Calculated properties

[GGA-PBEsol] hexagonal HfNb5N6 (space group P-6m2), carbon at the nitrogen position (site 2 of 3), 16.7% C substitution: mean density of states in a window of roughly ±0.4 eV centred on EF = 0.277 states/eV per atom
[WC] A15 Mo3Al (space group Pm-3n): mean density of states in a window of roughly ±0.4 eV centred on EF = 0.451 states/eV per atom